Simulation summary

TM run on TaPd3 (space group P21/m), (100) surface, 9.5 Å film (remark: doubtful: it includes the strain energy of another functional's geometry) finished: surface energy σ = 2.32 J/m2